Within DFT-r2SCAN, trigonal CaBi2O6 [P-31m, No. 162] (at 300 kelvin) is found to have a median group velocity v_g of the heat carriers in the most thermally resistive direction of 1.3 km s⁻¹ and a median phonon scattering time for heat-carrying modes in the direction of poorest heat conduction of 14 ps. Within r²SCAN+rVV10, SrInAlTe4 [P4/nbm] (at 300 K) is found to have a median mean free path Λ of thermal energy carriers of 30 nm, a v_median of heat-carrying phonons of 1.6 km s⁻¹ and a median phonon scattering time for heat-carrying modes of 17 ps. Within r²SCAN and r²SCAN+rVV10, orthorhombic Ge4TeSe3 [Pmn2_1, No. 31] (remark: has imaginary modes) is found to have an electronic part of the relative permittivity (ε_el) of 30.0, an optical index n of 5.47, a linear birefringence of 1.127, a R (below E_g) of 0.478, an electronic polarisability of 41.9 Å³ per formula unit and a highest polar longitudinal optical phonon frequency of 193 cm^-1. Electrons as charge carriers in orthorhombic AlSbO4 [Cmmm, No. 65] was studied in r²SCAN with spin–orbit coupling, where its Seebeck coefficient (1e+18 cm⁻³ doping, 600 K) equals -438 μV K⁻¹, its Seebeck coefficient (1e+19 cm⁻³ doping, 600 K) equals -245 μV K⁻¹ and its Seebeck coefficient (1e+20 cm⁻³ doping, 600 K) equals -89 μV K⁻¹. Within HSE06 with spin–orbit coupling, hole carriers in monoclinic YBiSe3 [P2_1/m, No. 11] is found to have a Seebeck coefficient (1e+18 cm⁻³ doping, 900 K) of 580 μV K⁻¹, a Seebeck coefficient (1e+19 cm⁻³ doping, 900 K) of 411 μV K⁻¹, a Seebeck coefficient (1e+20 cm⁻³ doping, 900 K) of 222 μV K⁻¹ and a Seebeck coefficient (1e+21 cm⁻³ doping, 900 K) of 98 μV K⁻¹. Electrons as charge carriers in triclinic CaSi2B2O8 [P-1, No. 2] was studied in r²SCAN with spin–orbit coupling, where its Seebeck coefficient (1e+18 cm⁻³ doping, 900 K) equals -671 μV K⁻¹, its Seebeck coefficient (1e+19 cm⁻³ doping, 900 K) equals -473 μV K⁻¹, its Seebeck coefficient (1e+20 cm⁻³ doping, 900 K) equals -281 μV K⁻¹ and its Seebeck coefficient (1e+21 cm⁻³ doping, 900 K) equals -115 μV K⁻¹. orthorhombic TlCu2O2 [Imma, No. 74] was studied in DFT-r2SCAN, where its r.m.s. amplitude of vibration of oxygen parallel to the a axis at 298 K equals 0.138 Å, its rms displacement of O along the b axis at 298 K equals 0.109 Å and its root mean square atomic displacement (O, ∥ c, 298 K) equals 0.119 Å. Holes in K4I2O9 [P63/mmc] was studied in r²SCAN with spin–orbit coupling (remark: The holes are so heavy that they may hop rather than move in bands, which the calculation assumes), where its Seebeck coefficient (1e+18 cm⁻³ doping, 300 K) equals 687 μV K⁻¹, its Seebeck coefficient (1e+19 cm⁻³ doping, 300 K) equals 488 μV K⁻¹, its Seebeck coefficient (1e+20 cm⁻³ doping, 300 K) equals 291 μV K⁻¹ and its Seebeck coefficient (1e+21 cm⁻³ doping, 300 K) equals 99 μV K⁻¹. tetragonal SmOBr [P4/nmm, No. 129] (at 600 kelvin) was studied in r²SCAN+rVV10, where its upper cut-off frequency enclosing 50% of the integrated spectral thermal conductivity κ(ω) equals 69 cm^-1 and its upper cut-off frequency enclosing 90% of the integrated spectral thermal conductivity κ(ω) equals 423 cm^-1. Hole carriers in tetragonal Ba3TiS5 [I4/mcm, No. 140] was studied in HSE06 with spin–orbit coupling, where its Seebeck coefficient (1e+18 cm⁻³ doping, 600 K) equals 595 μV K⁻¹, its Seebeck coefficient (1e+19 cm⁻³ doping, 600 K) equals 399 μV K⁻¹, its Seebeck coefficient (1e+20 cm⁻³ doping, 600 K) equals 221 μV K⁻¹ and its Seebeck coefficient (1e+21 cm⁻³ doping, 600 K) equals 96 μV K⁻¹. monoclinic InAsSe3 [C2/m, No. 12] was studied in HSE06 with spin–orbit coupling, where its S_undoped(600 K) equals -312 μV K⁻¹ and its S_undoped(900 K) equals -231 μV K⁻¹. Holes in InGa4Sb5 [R3m] was studied in HSE06 with spin–orbit coupling, where its Seebeck coefficient (1e+18 cm⁻³ doping, 300 K) equals 324 μV K⁻¹, its Seebeck coefficient (1e+19 cm⁻³ doping, 300 K) equals 155 μV K⁻¹ and its Seebeck coefficient (1e+20 cm⁻³ doping, 300 K) equals 51 μV K⁻¹.